LaPtSbO6 (P312), electron transport by HSE06 + spin-orbit coupling → thermopower S with 1e+18 carriers/cm³ at 900 K -807 μV/K, thermopower S with 1e+19 carriers/cm³ at 900 K -609 μV/K, thermopower S with 1e+20 carriers/cm³ at 900 K -411 μV/K, thermopower S with 1e+21 carriers/cm³ at 900 K -216 μV/K
Al2Si2O7 (C2/m), electron transport by r²SCAN + spin-orbit coupling → thermopower S with 1e+18 carriers/cm³ at 900 K -527 μV/K, thermopower S with 1e+19 carriers/cm³ at 900 K -331 μV/K, thermopower S with 1e+20 carriers/cm³ at 900 K -150 μV/K
Bi3CuS5 (C2/m), electrons by HSE06 + spin-orbit coupling → thermopower S with 1e+18 carriers/cm³ at 900 K -59 μV/K, thermopower S with 1e+19 carriers/cm³ at 900 K -171 μV/K, thermopower S with 1e+20 carriers/cm³ at 900 K -162 μV/K, thermopower S with 1e+21 carriers/cm³ at 900 K -51 μV/K
red lead (Pb3O4) (Pbam), holes by HSE06 + spin-orbit coupling → thermopower S with 1e+18 carriers/cm³ at 900 K 564 μV/K, thermopower S with 1e+19 carriers/cm³ at 900 K 367 μV/K, thermopower S with 1e+20 carriers/cm³ at 900 K 185 μV/K, thermopower S with 1e+21 carriers/cm³ at 900 K 85 μV/K
CdC2O4·3H2O (P-1), holes by r²SCAN + spin-orbit coupling (remark: The holes are so heavy that they may hop rather than move in bands, which the calculation assumes) → thermopower S with 1e+18 carriers/cm³ at 900 K 836 μV/K, thermopower S with 1e+19 carriers/cm³ at 900 K 638 μV/K, thermopower S with 1e+20 carriers/cm³ at 900 K 439 μV/K, thermopower S with 1e+21 carriers/cm³ at 900 K 241 μV/K
Ba4Te2SeS (P2/m), holes by r²SCAN + spin-orbit coupling → thermopower S with 1e+18 carriers/cm³ at 900 K 657 μV/K, thermopower S with 1e+19 carriers/cm³ at 900 K 460 μV/K, thermopower S with 1e+20 carriers/cm³ at 900 K 274 μV/K, thermopower S with 1e+21 carriers/cm³ at 900 K 130 μV/K
KLaGeS4 (P21), holes by HSE06 + spin-orbit coupling → thermopower S with 1e+18 carriers/cm³ at 900 K 675 μV/K, thermopower S with 1e+19 carriers/cm³ at 900 K 477 μV/K, thermopower S with 1e+20 carriers/cm³ at 900 K 279 μV/K, thermopower S with 1e+21 carriers/cm³ at 900 K 93 μV/K
cesium pertechnetate (CsTcO4) (Pnma), holes by HSE06 + spin-orbit coupling (remark: The holes are so heavy that they may hop rather than move in bands, which the calculation assumes) → thermopower S with 1e+18 carriers/cm³ at 900 K 910 μV/K, thermopower S with 1e+19 carriers/cm³ at 900 K 712 μV/K, thermopower S with 1e+20 carriers/cm³ at 900 K 514 μV/K, thermopower S with 1e+21 carriers/cm³ at 900 K 316 μV/K
NZP-type SrZr4(PO4)6, holes by r²SCAN + spin-orbit coupling (remark: The holes are so heavy that they may hop rather than move in bands, which the calculation assumes) → thermopower S with 1e+18 carriers/cm³ at 900 K 855 μV/K, thermopower S with 1e+19 carriers/cm³ at 900 K 657 μV/K, thermopower S with 1e+20 carriers/cm³ at 900 K 458 μV/K, thermopower S with 1e+21 carriers/cm³ at 900 K 260 μV/K
Zn2GeTe4 (I-42m), electron transport by HSE06 + spin-orbit coupling → thermopower S with 1e+18 carriers/cm³ at 900 K -498 μV/K, thermopower S with 1e+19 carriers/cm³ at 900 K -392 μV/K, thermopower S with 1e+20 carriers/cm³ at 900 K -217 μV/K, thermopower S with 1e+21 carriers/cm³ at 900 K -94 μV/K
AgInF4 (P21/c), electron transport by HSE06 + spin-orbit coupling → thermopower S with 1e+18 carriers/cm³ at 900 K -541 μV/K, thermopower S with 1e+19 carriers/cm³ at 900 K -344 μV/K, thermopower S with 1e+20 carriers/cm³ at 900 K -160 μV/K
Ba2PtHfO6 (Fm-3m), holes by r²SCAN + spin-orbit coupling → thermopower S with 1e+18 carriers/cm³ at 900 K 816 μV/K, thermopower S with 1e+19 carriers/cm³ at 900 K 618 μV/K, thermopower S with 1e+20 carriers/cm³ at 900 K 419 μV/K, thermopower S with 1e+21 carriers/cm³ at 900 K 222 μV/K